Computed values

Crystal, Case, Functional, Remark, Result
"Si(100)-(2×1), with one H on each dimer atom", "etch step (*O)2(*SiH)SiH + HCl(g) → (*O)2SiHCl + *SiH2 (HCl breaking the Si-Si dimer bond; O inserted in two of its back bonds), 1.18 nm² cell", transition-state theory on r²SCAN+rVV10, this method missed its lab check on barriers, "log10 of the pseudo-first-order rate constant in s⁻¹ per free site, from the gas at 1 Torr and 25 °C -14.3; log10 of the pseudo-first-order rate constant in s⁻¹ per free site, from the gas at 1 Torr and 250 °C -6.8; log10 of the pseudo-first-order rate constant in s⁻¹ per free site, from the gas at 1 Torr and 600 °C -2.7; log10 of the first-order rate constant in s⁻¹ for reaction of the adsorbed reactant at 25 °C -7.1"
"Ge(100)-(2×1), with one Cl on each dimer atom", "etch step (*Ge)2GeCl2 + Cl2(g) → (*Ge)GeCl3 + *GeCl (Cl2 breaking the Ge-Ge back bond; once the site has reacted with 1 Cl2), 1.28 nm² cell", transition-state theory on r²SCAN+rVV10, this method missed its lab check on barriers; a lower path may exist; includes the strain of a crowded layer, "log10 of the pseudo-first-order rate constant in s⁻¹ per free site, from the gas at 1 Torr and 25 °C -1.7; log10 of the pseudo-first-order rate constant in s⁻¹ per free site, from the gas at 1 Torr and 250 °C 0.0; log10 of the pseudo-first-order rate constant in s⁻¹ per free site, from the gas at 1 Torr and 600 °C 1.0; log10 of the first-order rate constant in s⁻¹ for reaction of the adsorbed reactant at 25 °C 4.6; log10 of the first-order rate constant in s⁻¹ for reaction of the adsorbed reactant at 250 °C 7.6"
(100)-(2×1) Si0.5Ge0.5 with one F on each dimer atom, "etch step F2(g) → F (on a further Si) + F (on its neighbour Si and a further Ge), with the surface's Si-Ge parted (the first reaction of F2 near the Si-Ge dimer bond of (*Ge)(*GeF)(*Si)SiF), at a site where one Si atom starts bonded to F at 1.59, Si at 2.36, Ge at 2.39, Ge at 2.47 Å, 1.22 nm² cell", transition-state theory on r²SCAN+rVV10, this method missed its lab check on barriers; another bond may react more easily; one random arrangement of the alloy, "log10 of the pseudo-first-order rate constant in s⁻¹ per free site, from the gas at 1 Torr and 250 °C 4.3; log10 of the pseudo-first-order rate constant in s⁻¹ per free site, from the gas at 1 Torr and 600 °C 3.9; log10 of the first-order rate constant in s⁻¹ for reaction of the adsorbed reactant at 25 °C 11.7; log10 of the first-order rate constant in s⁻¹ for reaction of the adsorbed reactant at 250 °C 12.1"
(101)-oriented α-cristobalite SiO2 with 4.9 single surface silanol groups per square nanometer, "etch step (*O)2SiF2 + MeOH(g) → (*O)SiF2(OCH3) + *OH (MeOH breaking the Si-O back bond; once the site has reacted with 1 HF), 1.63 nm² cell", transition-state theory on HSE06-D3(BJ)//r²SCAN+rVV10 with a CCSD(T) cluster correction, r2SCAN+rVV10 missed its lab check on barriers; a higher saddle may lie on the way, common logarithm of the rate in s⁻¹ per empty site for crossing the barrier from the gas at 1 Torr and 250 °C -5.3; common logarithm of the rate in s⁻¹ per empty site for crossing the barrier from the gas at 1 Torr and 600 °C -2.7; base-10 logarithm of the first-order rate constant in s⁻¹ for reaction of the adsorbed reactant at 25 °C -11.1; base-10 logarithm of the first-order rate constant in s⁻¹ for reaction of the adsorbed reactant at 250 °C -1.4; base-10 logarithm of the first-order rate constant in s⁻¹ for reaction of the adsorbed reactant at 600 °C 3.7
(0001) face of beta-Si3N4 bearing 6.0 fluorine atoms and 6.0 NH groups per square nanometer, "etch step (*N)2(*NH)SiF + CHF3(g) → (*N)2SiF2···*NH(CHF2) (CHF3 adding across the Si-N back bond (to *NH)), 1.50 nm² cell", transition-state theory on HSE06-D3(BJ)//r²SCAN+rVV10 with a CCSD(T) cluster correction, r2SCAN+rVV10 missed its lab check on barriers, common logarithm of the rate in s⁻¹ per empty site for crossing the barrier from the gas at 1 Torr and 25 °C -64.9; common logarithm of the rate in s⁻¹ per empty site for crossing the barrier from the gas at 1 Torr and 250 °C -37.0; common logarithm of the rate in s⁻¹ per empty site for crossing the barrier from the gas at 1 Torr and 600 °C -22.0; base-10 logarithm of the first-order rate constant in s⁻¹ for reaction of the adsorbed reactant at 25 °C -57.1; base-10 logarithm of the first-order rate constant in s⁻¹ for reaction of the adsorbed reactant at 250 °C -28.0